## Ag3LaGa2O6 (C2/m)
PBEsol results
average volume per atom: 14 Å³/atom